According to RPBE, a triclinic MgNi₈Zn₁₁Ge₄(111) slab (P1, #1) (remark: relaxed again to a volume 9% larger than its try's) has a RPBE-calculated oxygen adsorption energy ΔE_O* of -0.39 eV, a ΔE_CO* (RPBE) of -1.09 eV and a RPBE ΔΔE_ads (O − CO) of 0.70 eV.
According to r2SCAN, rhombohedral Y₃ZnPO₃F₂ (R3̄m, #166) has a heat of formation of -3.4 eV per atom.
According to HSE06, Ba2IrTaO6 (Fm-3m) has a theoretical band gap of 3.3 eV.
At the r2SCAN level, triclinic Hf₆SnO₁₃ (P1̄, #2) shows a theoretical band gap of 2.7 eV.